First-principles data

According to GGA-PBEsol, NaCuMgSnSe4 (I-4) has a formation enthalpy of -0.63 eV per atom.
At the PET-OMAD-S (machine-learned potential) level, HfZr2Pt3In3 (Amm2) shows a formation enthalpy of -0.80 eV per atom.
At the r2SCAN-L level, triclinic Cs2V2TeSSe4 (P1) (remark: doubtful: it includes the strain energy of another functional's geometry) shows a formation enthalpy of -0.92 eV per atom.
At the r2SCAN+rVV10 level, rhombohedral cadmium beryllium sulfide CdBe6S7 (R3m) shows a formation enthalpy of -1.16 eV per atom.
At the MACE-MPA-0 (machine-learned potential) level, orthorhombic HfTi3CN2 (Imm2) shows a formation enthalpy of -1.34 eV per atom.
At the GGA-PBEsol level, tetragonal CuAl3As2Se2 (P-4m2) shows a formation enthalpy of -0.51 eV per atom.
According to PET-MAD-S 1.6 (machine-learned potential), rhombohedral PbCdSSe (R3m) has a formation enthalpy of -0.69 eV per atom.
According to HSE06, monoclinic intermetallic ScHf2Zr2 (C2/m) has a formation enthalpy of 0.09 eV per atom.
At the SCAN level, hexagonal indium vanadium selenide InVSe2 (P-6m2) (remark: doubtful: it includes the strain energy of another functional's geometry) shows a formation enthalpy of -0.63 eV per atom.
At the LDA level, tetragonal tin cadmium selenide SnCd4Se5 (I-4) (remark: doubtful: it includes the strain energy of another functional's geometry) shows a formation enthalpy of -0.41 eV per atom.
According to GGA-PBEsol, orthorhombic cadmium zinc germanide CdZnGe (Cmcm) (remark: doubtful: the cell's symmetry or starting geometry may have kept it from a lower structure) has a formation enthalpy of 0.19 eV per atom.
At the MS-PBEl level, orthorhombic Cu2CdSnS2Se2 (Fmm2) (remark: doubtful: it includes the strain energy of another functional's geometry) shows a formation enthalpy of -0.31 eV per atom.